{"formula": "Y8Ni2Ru", "sg": "C2/m", "xc": "r2SCAN meta-GGA", "resistivity times mean free path along worst axis [×10⁻¹⁶ Ω m²]": 38.2, "spin polarisation of current [%]": -2}